## La2GaAl2Sn in Ama2
MS-PBEl results
remark: doubtful: it includes the strain energy of another functional's geometry
heat of formation: -0.66 eV per atom

## BiScS3 in R3c
vdW-DF2 results
remark: doubtful: it includes the strain energy of another functional's geometry
heat of formation: -1.30 eV per atom

## SiC in Imm2
r2SCAN+rVV10 results
heat of formation: 0.78 eV per atom
measured: SiC (β, cubic, F-43m): formation enthalpy = -65.3 kJ/mol, or -0.338 eV/atom (298 K)

## Sc3CoAg2 in Cmmm
hybrid DFT (HSE06) results
heat of formation: -0.20 eV per atom

## Ti4Ir2Si3Ge in Cm
hybrid DFT (HSE06) results
remark: doubtful: it includes the strain energy of another functional's geometry
heat of formation: -0.97 eV per atom

## ScMn2 in Fd-3m
DFT (r2SCAN) results
remark: doubtful: the run may have ended in a false, metastable or unconverged electronic or spin state
heat of formation: 0.15 eV per atom

## Al3Pt in P63/mmc
hybrid DFT (HSE06) results
heat of formation: -0.60 eV per atom

## Ge4Se3Te in Pm
rev-vdW-DF2 results
heat of formation: -0.19 eV per atom

## Cu2GeSSe2 in Cmc21
vdW-DF results
remark: doubtful: it includes the strain energy of another functional's geometry
heat of formation: -0.19 eV per atom

## Sn2TiWSe8 in C2/m
PET-OMat-S (machine-learned potential) results
heat of formation: -0.49 eV per atom

## AlZnSbSe in R3m
hybrid DFT (HSE06) results
heat of formation: -0.56 eV per atom

## MnTiHfSr3O9 in P3m1
DFT (r2SCAN) results
heat of formation: -3.29 eV per atom

## In2Ni8Sb in C2/m
DFT (PBEsol) results
heat of formation: 0.00 eV per atom

## SnIn2CdAs3P in Cc
SOGGA11 results
remark: doubtful: it includes the strain energy of another functional's geometry
heat of formation: -0.10 eV per atom

## InNbCN in P-6m2
RPA@r2SCAN results
heat of formation: 0.07 eV per atom

## Zn2SO4 in P2/c
MACE-MPA-0+D3(BJ) (machine-learned potential) results
heat of formation: -1.31 eV per atom